Computed values

Ni6ZnSn (space group P-6m2) | r²SCAN | volume per atom: 11.9 Å³ per atom
V6AlAs (space group Pm-3) | r²SCAN | average Bader volume of V: 12.4 Å^3 | average Bader volume of Al: 13.9 Å^3 | average Bader volume of As: 18.8 Å^3